When the etch step (*Si)3Si(OH) + HF(g) + H2O(g) → (*Si)3SiF + H2O(g) + H2O(g) (HF replacing OH, with H2O as the proton's relay) on Si(111), with one OH on each top Si atom (1.15 nm² cell) is calculated with HSE06-D3(BJ)//r2SCAN+rVV10 (remark: r2SCAN+rVV10 missed its lab check on barriers; a higher saddle may lie on the way), the ΔE‡ relative to the adsorbed reactants is 1.03 eV, the energy of the transition state with respect to the infinitely separated reactants is -0.60 eV, the reverse activation energy relative to the adsorbed products is 0.78 eV and the overall activation energy (maximum energy rise from any state to any later state, desorption included) is 1.37 eV.

We ran RPBE//r2SCAN+rVV10 on the reaction SiCl3* → SiCl2* + Cl* (decomposition of an adsorbed fragment; the group's Cl moves to a surface Ge atom that is bonded to its site, and its Si atom bonds to a surface Ge atom that is bonded to its site) at neighbouring atoms of two dimers in one row (Ge-SiCl3 and Ge-Cl) on clean Ge(001)-(2×1) apart from the reaction site (in-plane supercell area 2.56 nm²) (remark: r2SCAN+rVV10 missed its lab check on barriers; a state with two lone dangling bonds may have a lower, spin-polarized form) and found that its reaction barrier is 1.07 eV and its reverse activation barrier E_a(rev) is 0.27 eV.

When the reaction Ga-N-H* + TaCl5 → Ga-N-TaCl4* + HCl (next cycle's ligand exchange; following N-H* + GaMe3 → N-GaMe2* + CH4 and then N-GaMe2* + NH3 → N-GaMe(NH2)* + CH4 and then N-GaMe(NH2)* + NH3 → N-Ga(NH2)2* + CH4; the grafted Ga is bonded to one N and one NH2 of the surface) on (0001)-oriented beta-Si₃N₄ with surface concentrations of 6.0 NH₂/nm2 and 6.0 NH/nm2 (A_cell = 1.50 nm²) is calculated with HSE06-D3(BJ)//r2SCAN+rVV10 (remark: r2SCAN+rVV10 missed its lab check on barriers), the reaction barrier measured from an intermediate is 0.73 eV, the barrier height measured from the separated reactants is -1.75 eV, the reverse barrier, transition-state energy minus that of an intermediate is 0.52 eV and the overall activation energy (maximum energy increase from any state to any later state, including desorption) is 1.10 eV.

We ran rev-vdW-DF2//r2SCAN+rVV10 on the reaction Cr(CO)6 → Cr(CO)5* + CO (neutral ligand's displacement) on OH-terminated α-cristobalite SiO₂(101), 4.9 single SiOH/nm² (in-plane supercell area 1.63 nm²) (remark: not checked against measurements) and found that its forward reaction barrier from the adsorbed state is 1.67 eV, its E_TS − E(separated reactants) is 1.26 eV, its reverse activation energy from the adsorbed products is 0.60 eV and its overall activation energy, largest rise from any state to a later one, with desorption included is 1.67 eV.